DFT results

| crystal | case | theory | remark | Ru spin population |
|---|---|---|---|---|
| [RuO(HO2)2(O2)(H2O)] (solvent: water) | trigonal bipyramidal, triplet, ligand bound by 3 O, protonated at O ×2; ligand, in any protonation state: peroxide | ωB97M-V/SMD//B3LYP-D4 with no outer waters | a ligand is largely a radical, so the oxidation state is only formal | 0.51 |